bare Ru(0001) slab, C atom (bonded to 2 H and 2 C) of intact adsorbed (2,4-dimethylpentadienyl)(ethylcyclopentadienyl)ruthenium, surface coverage 0.99 nm⁻² by r2SCAN ΔSCF on r2SCAN+rVV10 geometries (remark: its lab check passed, but had no case like this; partly dissociated, with a bond stretched by over 18%; the hole is probably overscreened in this small cell; a charge-transfer final state, so the main line may lie higher) → binding energy E$_b$ of the carbon 1s level with respect to the Fermi energy after calibration to one experimental line 285.41 eV
lanthanum- and molybdenum-doped TiO$_2$ anatase (2 La and 1 Mo in place of titanium in 8 formula units), energetically preferred among sampled configurations, mechanically free, P1 structure, axes a ≤ b of the anatase parent cell by r2SCAN+rVV10 (remark: not checked against measurements; the anatase cell is probably only metastable; the anatase cell is partly reconstructed; includes local shifts around the defects) → mean polar displacement Δ_Ti along a 0.011 Å, average polar displacement of Ti along b 0.183 Å, mean polar off-centring of titanium along the c axis 0.053 Å, formal-charge ionic polarization 9.1 μC/cm²
amorphous SiCN:H dielectric whose H atomic fraction is 39% (represented by Si$_{36}$N$_{22}$C$_{28}$H$_{54}$), reaction Si-CH3 + HF → Si-F + CH4 of one molecule with one Si-CH3 bond, single site chosen for a low-energy transition state: bond length 1.86 Å, Si under attack with 2 N and 2 C neighbors, departing C with 3 H and 1 Si neighbors and angles to the bond of 110°, 111° and 112° by r2SCAN+rVV10 (remark: barely checked against measurements; the glass is a bond-switching model; probably about 0.2 eV too low, to judge by coupled cluster on molecules) → energy of the transition state with respect to the separated reactants (free molecule and glass) 1.07 eV, E$_{TS}$ − E(lowest state of the molecule beside the bond) 1.40 eV
orthorhombic AuCa (Cmcm, #63), r²SCAN geometry, a < c < b setting by r2SCAN + SOC + Boltzmann transport with a constant mean free path (remark: the same calculation in r2SCAN missed its lab check; a component's sign depends on the scattering that is assumed) → ordinary R$_H$ at 295 K (H ∥ a, low-field limit, negative if electron-like) 0.042 ×10⁻¹⁰ m³/C, ordinary Hall coefficient for B ∥ b and ω$_{cτ}$ ≪ 1 at 295 K (R$_H$ < 0 for electrons) 0.353 ×10⁻¹⁰ m³/C, low-field ordinary Hall coefficient R$_H$ at 295 K for B ∥ c -1.28 ×10⁻¹⁰ m³/C, ordinary R$_H$ at 295 K (low-field limit, directional average, negative if electron-like) -0.295 ×10⁻¹⁰ m³/C
cubic C (Fd-3m, #227), Hf substitutional by r2SCAN with HSE06 band edges (remark: not converged with the cell's size; spin-orbit coupling matters here, and is left out; less sure for a partly filled d or f shell; the host's gap may be too narrow) → (-1/0) charge transition level above the VBM 4.93 eV, (-1/0) charge transition level below the CBM 0.37 eV
isolated system of one neutral hydrogen atom and one neutral bromine atom, state: lowest found, energy reference: free atoms by scalar-relativistic PBE0 (remark: not checked against measurements) → interatomic potential at 0.6 Å 47.82 eV, interatomic potential at 0.7 Å 26.38 eV, interatomic potential at 0.8 Å 13.44 eV, interatomic potential at 0.9 Å 5.665 eV, interatomic potential at 1 Å 1.056 eV, interatomic potential at 1.1 Å -1.598 eV
CHCHCH$_2$O* + O* -> CCHCH$_2$O* + OH* on Co (0001) by rev-vdW-DF2 (remark: this method missed its lab check) → ΔE‡ from the separately adsorbed reactants 0.98 eV
gas-phase reaction CH3CH2SH + cyclo[OSiH2OSiH2OSiH2OSiH2] → CH3CH2SSiH2OSiH2OSiH2OSiH2OH, second reactant: a molecular model of a siloxane ring of four Si; surface modeled: silica by PW6B95-D3(BJ)//ωB97X-D3(BJ) (remark: not checked against measurements) → H(TS) − H(separated reactants) at 298 K on the singlet (S = 0) surface 121.1 kJ mol⁻¹